Computed values

Compound, Symmetry, Case, Theory, Remark, Result
gaseous GaCl3(PMe3), -, name: trichloro(trimethylphosphine)gallium, binary-encounter-Bethe (BEB) theory on G0W0 levels//ωB97X-D3(BJ), not checked against measurements, total electron-impact ionization cross section at 12 eV 0.804 Å²; total electron-impact ionization cross section at 15 eV 3.88 Å²; total electron-impact ionization cross section at 20 eV 9.95 Å²; total electron-impact ionization cross section at 30 eV 18.2 Å²; total electron-impact ionization cross section at 50 eV 24.6 Å²; total electron-impact ionization cross section at 70 eV 25.6 Å²
isolated Na adatom on a 1T-HfS₂ monolayer, -, -, PBEsol, the same calculation in r2SCAN+rVV10 missed its lab check on metal adatoms, energy change on adsorbing an isolated atom on the surface (negative if bound) -2.452 eV
"H-passivated GaN(0001), except at the reaction site", -, "reaction N2H4(g) + CH3* → N2H3* + CH4(g) (exchange with a surface group; the molecule's H atom bonds to the surface group's C atom, and the rest of the molecule stays on the surface) at a surface Ga atom, H on three top atoms in four, a neighbouring Ga bears H, 1.05 nm² cell", HSE06-D3(BJ)//r2SCAN+rVV10, not checked against measurements, E_a from the adsorbed state 1.56 eV; relative energy of the transition state (zero = separated reactants) -0.72 eV; reverse activation energy from the adsorbed products 1.08 eV
"dimerized Si(100) slab (2×1 reconstruction, one terminal H per dimer atom)", -, "band of the symmetric B-H stretch of BH2 bonded to B (one mode per cell) at the reacting site after the step Si-H* + B2H6 → Si-B2H5* + H2, 1.2 nm² cell", PBEsol, not checked against measurements; the product may have lower forms, "integrated IR absorption intensity per cell, polarised along the surface normal 0.4 km/mol"
am-Ga₂O₃, -, "Ga atom (bonded to 4 O; 3.17 Å from the defect) at an O vacancy (charge 0; the missing O was bonded to 3 Ga; nearest metals Ga at 1.5 Å, Ga at 1.6 Å, Ga at 2.1 Å, Ga at 3.2 Å and Ga at 3.4 Å)", r²SCAN, such values missed their lab check; a learned potential made the glass, ⁷¹Ga quadrupole coupling constant (C_Q) 26.5 MHz; asymmetry parameter of the nuclear quadrupole interaction 0.15
oxygen vacancy near the a-SiO₂/β-Ga₂O₃(2̄01) interface, -, "3.0 Å into the β-Ga2O3 from interface 2, at a site bonded to 4 Ga", r²SCAN, one site in one model; one charge is only metastable; includes a wider rearrangement of the stack; not converged with the cell's size; the same calculation in HSE06 missed its lab check, E(+2/+1) − E_V(β-Ga₂O₃) 3.11 eV
zinc-blende boron nitride, -, "carbon incorporated on the nitrogen sublattice next to carbon incorporated on the nitrogen sublattice, charge +1, spin 1/2, about C2v symmetry, nucleus: B with 3 N at 1.51 to 1.53 Å, 1.93 Å from the atom with the most spin, mean of 2 alike", HSE06, in a test radical the isotropic part was over 25% off the all-electron value, principal ¹¹B hyperfine coupling constant of smallest magnitude 5.99 MHz; principal ¹¹B hyperfine coupling constant with the second-largest absolute value -6.44 MHz; ¹¹B principal hyperfine component A_zz (largest in magnitude) -6.50 MHz; core-polarization contribution to the ¹¹B isotropic hyperfine coupling constant -4.02 MHz
reaction AlI3* → AlI2* + I* on Al-terminated γ-TiAl(110) precovered with 8.8 CH3 per nm², -, 1.37 nm² cell, harmonic transition-state theory on optB88-vdW//rev-vdW-DF2, "the same calculation in rev-vdW-DF2 missed its lab check on clean surfaces' barriers; the layer has a lower arrangement that the search missed; the barrier may be too high, as the path starts above the reactants' lowest state; the saddle has no imaginary mode on a rigid slab; the surface itself rearranges; the search may have missed a lower arrangement of the layer; may include a further rebuilding of the surface; the layer is metastable; may be too fast, as any rise to the separated fragments isn't counted", "log10 of the probability of reaction per impinging gas molecule at 300 °C, provided the layer does not block it -5.8"
amorphous GaF₃ (a-GaF₃), -, "ligand transfer F* + Sn(acac)2 → acac* + SnF(acac), which hands acac to a top Ga atom (originally bonded to 5 F), 1.39 nm² cell", RPBE//r2SCAN+rVV10, r2SCAN+rVV10 missed its lab check on barriers; a lower path may exist; one site of one small amorphous model, E_a from the adsorbed state 1.16 eV; apparent activation barrier relative to the separated reactants 0.62 eV; reverse activation energy from the adsorbed products 1.13 eV
oxygen vacancy near the HfO₂/GaN(0001) interface, -, "4.7 Å into the amorphous HfO2 from interface 2, the N face, (000-1), of GaN against HfO2, at a site bonded to 3 Hf", HSE06, one site in one model; one charge is only metastable; the glass itself may hold the carrier; not converged with the cell's size; a lower structure may be missing; this method missed its lab check, energy of the +2/+1 transition level relative to the valence-band edge of GaN 3.78 eV; (+2/+1) charge transition level below the CBM of GaN -0.57 eV; thermodynamic transition level ε(+2/+1) relative to the valence band maximum of amorphous HfO₂ 4.70 eV; depth of the (+2/+1) defect level below the conduction band edge of amorphous HfO₂ 0.86 eV; energy of the +2/0 transition level relative to the valence-band edge of GaN 3.51 eV; (+2/0) charge transition level below the CBM of GaN -0.30 eV
an O vacancy near the interface of orthorhombic HfO2(100) on amorphous SiO2, -, "3.3 Å into the amorphous SiO2 from interface 2, at a site bonded to 2 Si", HISS, one site in one model; shallow levels aren't counted, stable charge state with the Fermi level at the VBM of orthorhombic HfO₂ 2 e; lowest-energy charge state with the Fermi level at the conduction-band minimum of orthorhombic HfO₂ 0.00 e
"Na-Ga co-doped h-BN-like ZnO (8.33% Na, 8.33% Ga of cation sites), constrained to be planar", -, "stress-free, one quasi-random Zn40Na4Ga4O48 cell", r2SCAN+rVV10, not checked against measurements, relative energy (wurtzite phase = 0) 66.7 meV per formula unit
amorphous In-Zn mixed oxide with a molar In-to-Zn ratio of 1:2, -, "O atom (neighbours Zn at 1.86 Å (which has 4 O), In at 2.04 Å (6 O), In at 2.17 Å (5 O); 2.55 Å from the defect) at interstitial H (charge -1; as H on metal; nearest metals In at 1.9 Å, In at 2.0 Å, Zn at 2.8 Å, In at 2.9 Å and Zn at 3.1 Å)", LAK ΔSCF on r2SCAN geometries, "not checked against measurements; a learned potential made the glass; usually not the lowest form at this charge; without the cell's charged background, about 0.2 eV higher per unit of positive charge", XPS chemical shift ΔE_b of the O 1s level relative to its mean in the defect-free film -0.56 eV
F on O's site in a stack of monoclinic HfO₂(010) between TiN(001) electrodes with 7.5 more O per nm², -, "4.5 Å from the electrode's outer plane at interface 1, in the monoclinic HfO2, at a site bonded to 3 Hf, 9.4×10¹³ per cm²", HSE06, one site in one model, "ΔN_Bader of the electrode due to the defect (positive for electrons gained) 0.38; shortest bond length of the F atom, to Hf 2.190 Å; QTAIM atomic charge of F -0.82 e"
parallel-stacked bilayer MoS₂ along the AbA BcB → AbA CaC sliding path, -, "at -4% biaxial strain, sites lettered from the bottom, anions in capitals", optB86b-vdW, not checked against measurements; this method probably binds layers somewhat too strongly, interlayer cohesive energy 25.62 meV Å⁻²; potential energy barrier for sliding one layer over the other 12.79 meV per unit cell; sliding barrier per area ΔE/A 1.603 meV Å⁻²
amorphous indium gallium zinc oxide with an atomic ratio of In:Ga:Zn = 1:2:1, -, "O atom (bonded to 1 In, 2 Ga and 1 Zn; to 1 In and 2 Ga without the defect; 3.66 Å from the defect) at an O vacancy (charge +2; the missing O was bonded to 2 Ga and 2 Zn; nearest metals Ga at 2.1 Å, Zn at 2.2 Å, Zn at 2.5 Å, Ga at 2.6 Å and Ga at 3.4 Å)", HSE06 on r2SCAN geometries, such values missed their lab check; a learned potential made the glass, NQCC C_Q for ¹⁷O -2.37 MHz
"aqueous oxidation of the Si-C bond in Si(OH)F₂-CH₂SiH₃, a cluster model of SiC or SiCO, by H₂O₂", -, "3 further explicit waters, etchant at 1 mol/L, multistep oxidation", PBE0-D3(BJ)/SMD//B3LYP-D4, this method missed its lab check; the change with temperature is unreliable, log10(k_Eyring/s⁻¹) per bond at 80 °C with 1 mol/L etchant -6.2
amorphous GeS2, -, "reaction S-S + HCl → S-Cl + H-S of one molecule with one S-S bond, at one 2.06 Å bond picked as typical, with the attacked S bonded to 1 S and 1 Ge, and the leaving S to 1 S and 1 Ge at an angle of 94° to the bond", PBE0-D3(BJ) on r2SCAN+rVV10 geometries, "barely checked against measurements; a learned potential made the glass; probably about 0.2 eV too low, to judge by coupled cluster on molecules", saddle-point energy (isolated molecule + pristine glass taken as zero) 1.81 eV; E_TS − E(lowest state of the molecule beside the bond) 2.18 eV
amorphous In-Ga oxide (In:Ga = 1:2), -, "In atom (bonded to 6 O; to 5 O without the defect; 2.28 Å from the defect) at an O vacancy holding two H (charge +2; as one H on metal and a hydroxyl; the missing O was bonded to 2 In and 1 Ga; nearest metals Ga at 1.9 Å, In at 2.3 Å, In at 2.4 Å, In at 3.4 Å and Ga at 3.5 Å)", r²SCAN, "such values missed their lab check, which had only other elements; a learned potential made the glass; includes a lasting rearrangement of the glass", ¹¹⁵In quadrupole coupling C_Q (eQV_zz/h) -281 MHz; asymmetry parameter of the nuclear quadrupole interaction 0.45
an extra Ar atom in amorphous TiN, -, "mean over cells, without zero-point energy", RPBE on rescaled r2SCAN geometries, not checked against measurements; leaves out a cell with no converged saddle; for H in metallic glasses such barriers are mostly above the measured ones; a learned potential made the glass, "activation energy for argon permeation per atom, relative to the gas 7.67 eV"
a-InGaZnO₄ terminated by OH at an areal density of 6.9 nm⁻², -, "band of the Ga-O stretch of O bonded to Ga and Hf (mixed with the Hf-O stretch of O bonded to Ga and Hf; one mode per cell) at the reacting site after the step O-H* + HfCl4 → O-HfCl3* + HCl, 1.2 nm² cell", rev-vdW-DF2, "not checked against measurements; one small patch, and a learned potential made the glass; the product may have lower forms", "integrated IR absorption intensity per cell, polarised along the surface normal 0.3 km/mol"
bare NiO(100), -, "etch step CH3F(g) → CH3 (on 1 Ni) + F (on 1 Ni) (CH3F breaking its C-F bond), 1.38 nm² cell", transition-state theory on RPBE//r2SCAN+rVV10, not checked against measurements; no Hubbard U, "log10 r (r in s⁻¹ per free site) from the gas phase at 1 Torr, 25 °C -26.9; log10 r (r in s⁻¹ per free site) from the gas phase at 1 Torr, 250 °C -13.8; log10 r (r in s⁻¹ per free site) from the gas phase at 1 Torr, 600 °C -6.5"
the gas-phase oxidative addition Ir(acac)(cod) + CH3OH → IrH(CH3O)(acac)(cod), -, "acac: acetylacetonate, cod: 1,5-cyclooctadiene", ωB97X-D3(BJ), -, "ΔS‡(298 K, 1 bar) relative to separated reactants on the singlet surface -171.8 J/(mol K); zero-point energy correction to the activation enthalpy from separated reactants (singlet pathway) -4.7 kJ mol⁻¹"
zinc-blende GaP, F-43m, "Zr on Ga's site, in its lowest form at each charge", DD-r2SCAN, not checked against measurements, "relaxation volume (charge state +1, electron reservoir at the VBM) 14.1 Å³; V_rel (q = +1, E_F = CBM) 11.2 Å³; rate of change of the formation energy with equibiaxial tensile strain in (001), charge +1, Fermi level at the top of the valence band -91 meV/%; linear coefficient of E_f(ε) for uniaxial stress in the [110] direction, ε > 0 in tension, charge state +1, ε_F at the VBM -45 meV/%"
Si₂N₂O in non-crystalline form, -, "reaction Si-N + CH3OH → Si-OCH3 + H-N of one molecule with one Si-N bond, at one 1.72 Å bond picked as typical, with the attacked Si bonded to 4 N, and the leaving N to 3 Si at angles of 118° and 128° to the bond", r2SCAN on r2SCAN+rVV10 geometries, the same calculation in r2SCAN+rVV10 missed its lab check on reaction energies; a learned potential made the glass; other bonds change too; the attacked bond doesn't fully break, reaction energy relative to the gas-phase molecule and the pristine glass (negative = exothermic) 2.46 eV
amorphous Ga-Zn mixed oxide with a molar Ga-to-Zn ratio of 1:2, -, "Ga atom (bonded to 4 O; to 5 O without the defect; 2.37 Å from the defect) at an O vacancy holding one H (charge +1; as H on metal; the missing O was bonded to 2 Ga and 1 Zn; nearest metals Ga at 2.1 Å, Zn at 2.3 Å, Ga at 2.4 Å, Ga at 3.0 Å and Zn at 3.2 Å)", HSE06 on r2SCAN geometries, such values missed their lab check; a learned potential made the glass; includes a lasting rearrangement of the glass, ⁷¹Ga quadrupole coupling constant (C_Q) 32.7 MHz
rhodium (Rh), "Fm3̄m, cubic", substitutional calcium impurity, optB86b-vdW on r2SCAN geometries, not checked against measurements, solution energy of Ca relative to bulk Ca 0.33 eV
ScAl, "Pm3̄m, cubic", "nickel diffusing by the vacancy mechanism, on Sc's site, paired with a vacancy of Sc, rich limits set by the pure elements or spontaneous vacancies, ignoring other compounds", PBEsol on r2SCAN geometries, "the same calculation in r2SCAN missed its lab check; the whole cell distorts, so it may depend on the cell's size; may not be converged with the cell's size; an upper bound; diffusion in real samples may be far faster", activation energy for diffusion including vacancy formation in the scandium-rich limit 3.00 eV; activation energy for diffusion including vacancy formation in the aluminum-rich limit 2.06 eV
baddeleyite (zirconia), -, "hafnium incorporated on the zirconium sublattice next to chlorine incorporated on the oxygen sublattice, charge 0, spin 1/2, on the O site with 3 Zr at a mean 2.09 Å, about C1 symmetry, nucleus: Zr with 7 O at 2.06 to 2.30 Å, 3.3 Å from the atom with the most spin", DD-PBE0 on HSE06 geometries, "hardly checked against measurements for such a metal; the orbital term is left out, and may be large; the isotropic part lacks core polarization", Zr-91 spin-dipolar hyperfine constant A_dip (A∥ = A_iso + 2A_dip) -0.71 MHz
silver (Ag), -, substitutional beryllium impurity, PBEsol, this method missed its lab check, "formation energy relative to the unstrained crystal at -1.5% hydrostatic volume strain -71 meV; formation energy relative to the unstrained crystal at +1.5% hydrostatic volume strain 66 meV; ΔE_f at -2% biaxial strain in the (111) plane -131 meV; ΔE_f at +2% biaxial strain in the (111) plane 81 meV; formation energy change ΔE_form (uniaxial stress ∥ [100], -1% strain) -9 meV; formation energy change ΔE_form (uniaxial stress ∥ [100], +1% strain) 4 meV"
reaction Cu(acac)2(g) + O3(g) → Cu(s) + Hacac(g) + CH3C(O)CHO(g) + CH2CO(g) + O2(g), -, "Hacac: acetylacetone (enol), acac: acetylacetonate", r2SCAN+rVV10//rev-vdW-DF2, "this method missed its lab check, putting depositions too far uphill", ΔE_elec of reaction -1.45 eV; Gibbs free energy of reaction at 200 °C and 1 bar partial pressure of each gas -3.30 eV; Gibbs free energy of reaction at 300 °C and 1 bar partial pressure of each gas -3.65 eV; Gibbs free energy of reaction at 400 °C and 1 bar partial pressure of each gas -4.00 eV
cubic scandium oxide, "Ia3̄, cubic", "hydrogen interstitial defect next to aluminum incorporated on the scandium sublattice, charge +1, on the Sc site with 6 O at 2.12 Å", r²SCAN, -, "O Bader charge (one atom, 2.8 Å from the defect center) -1.40 e; Sc Bader charge (one atom, 2.8 Å from the defect center) 2.07 e; O Bader charge (one atom, 3.0 Å from the defect center) -1.47 e; Sc Bader charge (one atom, 3.0 Å from the defect center) 2.05 e; mean Bader charge per atom for 2 Sc atoms lying 3.1 Å from the defect center 2.08 e; O Bader charge (one atom, 3.2 Å from the defect center) -1.39 e"